Computed values

formula  case  functional  remark  result
gas-phase oxidative addition Rh(hfac)(CO) + NH3 → RhH(hfac)(NH2)(CO)  hfac: hexafluoroacetylacetonate  transition-state theory with Eckart tunneling on ωB97M-V//ωB97X-D3(BJ)  this method missed its lab check on rates; may be far slower at low pressure; the pair may be trapped as a complex  log10 k_HPL at 100 °C (k in cm³/molecule/s) -14.6; log10 k_HPL at 200 °C (k in cm³/molecule/s) -14.5; log10 k_HPL at 300 °C (k in cm³/molecule/s) -14.4; log10 k_HPL at 400 °C (k in cm³/molecule/s) -14.3
the reaction CH3CH(CH2)CH2* → CH3C(CH2)CH2* + H* on Al/Ir-terminated IrAl(110)  -  optB88-vdW//rev-vdW-DF2  the same calculation in rev-vdW-DF2 missed its lab check  Ea from the adsorbed reactant 0.84 eV